Computed values

We ran MACE-MPA-0 (machine-learned potential) on BeTe (F-43m) and found that its V/N is 23.2 Å³ per atom.
When antifluorite Na2S (Fm-3m) (+1.5% biaxial strain in the (110) plane) is calculated with GLLB-SC, the calculated minimum direct band gap is 5.544 eV.
We ran SevenNet-l3i5 (machine-learned potential) on the tantalum vanadium carbide Ta3VC4 (Cmmm) and found that its lowest zone-center optical phonon frequency (negative if imaginary) is 80.96 cm⁻¹.
We ran DFT-PBEsol on the calcium iodide CaI2 (Pnnm) and found that its direction-averaged hole mass m_h (harmonic mean) is 0.633 mₑ, its polycrystalline shear modulus in the Voigt-Reuss-Hill approximation is 8.44 GPa, its Young's modulus (Voigt–Reuss–Hill average) is 21.96 GPa, its polycrystalline P-wave velocity is 2.699 km s⁻¹ and its isotropic aggregate V_S is 1.438 km s⁻¹.
When Li2CN2 (I4/mmm) is calculated with GW (G0W0 from PBEsol), the calculated minimum direct band gap is 5.936 eV.
In the lab, GaP (F-43m) shows an electron mass of 0.25 m_e (n-type, cyclotron mass, B along [100], pulsed-field cyclotron resonance). When zinc-blende GaP (F-43m) is calculated with DFT-PBEsol, the m_e* is 0.31 mₑ.
We ran DFT (r2SCAN) on the Ta-Ru-Al compound Ta2RuAl5 (P4/mmm) and found that its V/N is 15.5 Å³ per atom.
When GaBP2 (P-4m2) (at 1.5 GPa) is calculated with DFT (LDA), the calculated E_g is 0.17 eV.